According to DFT-HSE06, Ba3ZrTi2O9 (P-3m1) has a calculated least direct gap of 3.77 eV.
According to DFT-HSE06, Sr2GaGeP (P2_1/m) has a calculated least direct gap of 0.93 eV, a calculated band gap with spin-orbit coupling of 0.44 eV, a density of 4.04 g/cm³ and an energy above competing phases of 35 meV/atom.
According to DFT-HSE06, K2ZnSiO4 (Pca2_1) has a calculated least direct gap of 5.52 eV.
According to DFT-HSE06, Bi16O16(CO3)(SO3)7 (P1) has a calculated least direct gap of 3.67 eV, a calculated band gap with spin-orbit coupling of 2.99 eV, a density of 7.51 g/cm³ and an energy above competing phases of 69 meV/atom.